First-principles data

| Crystal | Space group | System | Method | Remark | Result |
|---|---|---|---|---|---|
| the aqueous reaction HF + Si(OH)2(OSiH3)(CH2SiH3) → SiH3(OH) + SiF(OH)2(CH2SiH3) | - | undissociated molecules at 1 mol/L in pure water, no explicit solvent | LC-ωPBE-D3(BJ)/SMD//B3LYP-D4 | checked against only a few measurements; the continuum hydrates HF too weakly | reaction free energy at 25 °C -28.5 kJ/mol |
| gas-phase reaction Si(NMe2)(OMe)3 → Si(NMe2)(OMe)2 + OMe | - | - | r2SCAN-D4//PBE0-D3(BJ) | not checked against measurements | BDE_298 472.9 kJ/mol |
| the gas-phase reaction ZnMeF → ZnF + Me | - | - | PBE0-D3(BJ) | - | Zn-C bond length to the leaving ligand in the reactant 1.899 Å; summed Wiberg-Mayer bond order to the departing ligand 0.71; relaxed force constant (1/compliance constant) of the scissile bond 249 N/m; QTAIM charge of the leaving ligand in the reactant -0.30 e; D_e (frozen fragment geometries) 356 kJ/mol |
| gaseous Mo(NMe2)4 | - | name: tetrakis(dimethylamido)molybdenum | ωB97M-V//ωB97X-D3(BJ) | not checked against measurements | first adiabatic ionization energy 5.36 eV |
| gas-phase dissociation GaMe2Ph → GaMe2 + Ph | - | - | r2SCAN-D4//ωB97X-D3(BJ) | not checked against measurements | BDE(0 K) 3.46 eV |
| gaseous TiCl(OH)3 | - | name: chlorotrihydroxotitanium | ωB97X-D3(BJ) | - | Hirshfeld charge q(Ti) 0.64 e; Hirshfeld charge q(Cl) -0.21 e; net charge of each hydroxo group from Hirshfeld population analysis -0.14 e |
| coherent epitaxial Mo film on Pd(100) | - | θ = 2 ML | r2SCAN+rVV10 | the slab's magnetism may be an artefact | WF 4.61 eV; shortest bond from the contact layer to a substrate Pd atom 2.67 Å; Bader atomic charge averaged over the first layer 0.47 e; absolute Hirshfeld spin moment per atom of the top layer 0.00 μB; surface-layer d-band centre with respect to the Fermi level -0.16 eV |
| ZrP2 | #62 | - | optB88-vdW//rev-vdW-DF2 | not checked against measurements | ΔH_f(298 K) from Zr(s) and P(s, black), harmonic approximation -1.021 eV atom⁻¹ |
| wurtzite AlN with Si on 6.25% of the cation sites and compensating vacancies on 2.08% of the cation sites | - | (0001) film at +2% biaxial strain, one quasi-random Al44Si3N48 cell | PBEsol | the same calculation in r2SCAN+rVV10 missed its lab check | k_t² 13.3 % |
| reduced-density amorphous InGaZnO4 (ρ = 4.75 g cm⁻³) | - | O atom (bonded to 2 Ga and 1 Zn at 1.80 to 2.03 Å), quenched, defect-free, sample ID 6 | HSE06 on r2SCAN geometries | such values missed their lab check; a learned potential made the glass; the sign means little, as η is near 1 | electric quadrupole coupling constant C_Q of the O-17 nucleus 3.97 MHz |
| pristine (100) surface of TiN | - | reaction [C2H3O2]* + Mo(C6H6)2 → [C2H3O2]Mo(C6H6)* + C6H6 at a full inhibitor layer of acetic acid (bound by AcOH → C2H3O2* + ½ H2; 5.6 per nm²), lateral cell area: 1.78 nm² | r2SCAN+rVV10 | not checked against measurements; a structure isn't fully relaxed | final-state energy with products adsorbed, relative to reactants at infinite separation 1.41 eV; E(separated products) − E(separated reactants) 1.92 eV |
| non-polar orthorhombic (Pbcn) HfO2 with Al on 12.5% of the cation sites and compensating vacancies on 3.12% of the O sites, with the dopants filling adjacent cation planes in turn, normal to the polar phase's b axis | - | stress-free, Hf28Al4O62 cell | HSE06 on r2SCAN+rVV10 geometries | not checked against measurements | HOMO offset relative to the polar orthorhombic Pca2_1 phase, with levels aligned at the anions -0.23 eV; ΔE_CBM vs polar Pca21 phase (anion alignment) -0.12 eV |
| gas-phase reaction InHMe2 → InMe2 + H | - | - | a collision-limit estimate on PBE0-D3(BJ) | not checked against measurements | log10 k_∞ (s⁻¹), upper bound, 200 °C -14.7; log10 k_∞ (s⁻¹), upper bound, 300 °C -9.2; log10 k_∞ (s⁻¹), upper bound, 400 °C -5.4 |
| structurally distorted (100)-oriented cubic TaN with a bare surface | - | surface Ta atom (bonded to H and 5 N; 0.5 Å below the adsorbate-free surface's top heavy atom) beside reacted H2S (split into SH (on Ta) and H (on Ta)), coverage 0.65 × 10¹⁴ cm⁻² | RPBE ΔSCF on r2SCAN+rVV10 geometries | its lab check passed, but had no case like this; the thin slab distorts; the surface is metastable, as it has a lower form; the slab is probably too thin, so it may be 0.4 eV off; other products may be lower | Ta 4f7/2 binding energy shift relative to the substrate peak -0.24 eV |
| HfSiO4 | #141 | Mo on the Hf site | DD-RSH-CAM | - | E_ZPL (hole capture, initial charge -1) 5.04 eV; reorganisation energy λ for hole capture by a centre of charge -1 1.39 eV; mean energy of the phonons coupled to hole capture by a centre of charge -1 73 meV; lower bound on the electron–phonon coupling strength (Huang–Rhys S) for hole capture at defect charge -1 19.1; classical activation barrier to radiationless hole capture at a centre of charge -1 2.41 eV; vertical emission energy for radiative hole capture by the -1 state 3.65 eV |
| gaseous TiCl3(NC4H8) | - | name: trichloro(pyrrolidino)titanium | ωB97M-V without VV10//ωB97X-D3(BJ) | - | dipole moment μ 4.68 D |
| amorphous In-Ga-Zn-O (In:Ga:Zn = 1:3:6) | - | Zn atom (bonded to 4 O; 3.34 Å from the defect) at an O vacancy (charge 0; the missing O was bonded to 2 In, 1 Ga and 1 Zn; nearest metals Zn at 1.8 Å, In at 1.8 Å, Ga at 2.3 Å, In at 2.6 Å and Zn at 3.3 Å) | HSE06 on r2SCAN geometries | such values missed their lab check; a learned potential made the glass; it may ionize in a larger cell | ⁶⁷Zn quadrupole coupling constant (C_Q) 21.2 MHz |
| gaseous GaHEt | - | name: ethylhydridogallium | ωB97M-V//ωB97X-D3(BJ) | - | Ga 4p character of the orbital vacated on vertical ionization 46 %; Ga 4s character of the orbital vacated on vertical ionization 21 %; C 2p character of the orbital vacated on vertical ionization 12 %; H 1s character of the orbital vacated on vertical ionization 11 %; hole-orbital weight outside the occupied free-atom shells (vertical ionization) 7 %; r.m.s. radius of the orbital that loses an electron on vertical ionisation 1.8 Å |
| H-loss channel forming SnH2(CF3)⁻ in DEA to gaseous SnH3(CF3) | - | - | CCSD(T)//ωB97X-D3(BJ) | not checked against measurements | 0 K thermochemical limit for the reaction 0.58 eV |
| perovskite-phase SrTiO3 | - | (001) film clamped to the lattice of SrIrO3, space group Ima2 | LDA | not checked against measurements; its symmetry isn't settled | strain energy with respect to the stress-free structure 11.3 meV per formula unit; in-plane stress (σ_xx + σ_yy)/2 (tensile positive) 2.8 GPa; biaxial strain ε (ε > 0 for tension) 1.05 % |
| interstitial hydrogen near the interface of a HfO2/SiO2 stack on Si0.75Ge0.25(001) strained to the Si lattice | - | 0.7 Å into the amorphous SiO2 from interface 4, the lower (001) face of Si0.75Ge0.25 against SiO2, bonded to 1 O at charge +1, bonded to 1 Si at charge -1 | r2SCAN | one site in one model; one charge is only metastable; the defect moves or rebonds away from this site; its depth differs with its charge; the same calculation in HSE06 missed its lab check | Fermi level position above the Si0.75Ge0.25 VBM where the stable charge state changes between +1 and 0 0.77 eV |
| fluorinated monoclinic HfO2(-111) surface (18.3 F/nm²) | - | surface F atom (bonded to Hf; level with the surface's top heavy atom; one of 3 alike) | r2SCAN ΔSCF on r2SCAN+rVV10 geometries | its lab check passed, but had no case like this; the surface is metastable, as it has a lower form | binding energy E_b of the fluorine 1s level with respect to the vacuum level on a scale anchored to one measured peak 690.96 eV |
| clean W(110) surface | - | tetrakis(dimethylamido)hafnium adsorbed on a full inhibitor layer of butanoic acid (bound by nPrCOOH → C4H7O* + O* + ½ H2; 4.0 per nm²), less one molecule per cell,, lateral cell area: 1.48 nm² | optB88-vdW//r2SCAN+rVV10 | not checked against measurements | adsorption energy of the intact molecule, negative when bound -1.52 eV |
| dissociation of adsorbed SiH2I into SiH2* and I* on Si-terminated Mo3Si(110) | - | - | rev-vdW-DF2 | not checked against measurements | energy of reaction with all species adsorbed separately -0.42 eV |